Computed values

| formula | system | method | remark | initial-state average ICOHP of the back bonds to Ge left unbroken, for surface Ge that gains 1 added Cl neighbors [eV] | ICOHP_avg,after of retained Ge–Ge back bonds for surface Ge coordinated by 1 added Cl [eV] |
|---|---|---|---|---|---|
| H-terminated Ge(100)-(2×1), one H per dimer atom, after substituting Cl for 1.6 H per nm² | 1.28 nm² cell | r2SCAN+rVV10 | from a provisional projection | -5.08 | -5.03 |